DFT results

Within rev-vdW-DF2, CH3N(CH)NH2 adsorbed on Co(0001) is found to have a shortest bond from adsorbate C to surface Co of 1.89 Å, a shortest bond from adsorbate N to surface Co of 2.02 Å, a longest C-N bond length within the adsorbate of 1.47 Å and a N-N bond length within the adsorbate of 1.45 Å.